α-PbO₂-type TiO₂ supercell of 16 formula units with 1 Ti replaced by La and another 1 by V, most stable configuration found, fully relaxed cell, P1 symmetry
functional: r²SCAN+rVV10
remark: not checked against measurements; the α-PbO2-type cell is partly reconstructed; the α-PbO2-type cell's phonons weren't tested
length of the shortest cell axis: 4.605 angstrom
median of the lattice constants a, b and c: 4.942 angstrom
maximum cell edge length, max(a, b, c): 5.538 angstrom
cell volume per formula unit: 31.50 Å³
maximum atomic displacement from ideal positions: 0.56 angstrom